Calculated properties

Calculations on ZnIr3Sr2Ge4 (No. 115) with DFT-r2SCAN yield an ε2 at 0.5 eV excluding the intraband (Drude) term of 85, an ε2 at 0.75 eV excluding the intraband (Drude) term of 59, an ε2 at 1 eV excluding the intraband (Drude) term of 41, an ε2 at 1.25 eV excluding the intraband (Drude) term of 27, an ε2 at 1.5 eV excluding the intraband (Drude) term of 22 and an ε2 at 2 eV excluding the intraband (Drude) term of 9.9. Calculations on C17H13NO5 (No. 2) with r2SCAN+rVV10 yield a shortest H–O bond length of 0.98 angstrom, a shortest C–H bond length of 1.08 angstrom, a shortest C–O bond length of 1.21 angstrom, a shortest C–N bond length of 1.31 angstrom and a dNN(C–C) of 1.37 angstrom. Calculations on Bi4In15Mg (No. 123) with r2SCAN+rVV10 yield a DOS at EF with SOC of 0.44 per eV per atom. Calculations on TaSnTe2 (No. 187) with r2SCAN+rVV10 yield an ε2 at 3 eV excluding the intraband (Drude) term of 10 and an ε2 at 5 eV excluding the intraband (Drude) term of 12.